We ran DFT (PBEsol) on ZnCoS₂ (space group P4̄m2) and found that its atomic volume is 17.5 A^3/atom.
We ran r2SCAN+rVV10 on CsNaY3(O2)F9 (space group P-6m2) and found that its atomic volume is 15.8 A^3/atom.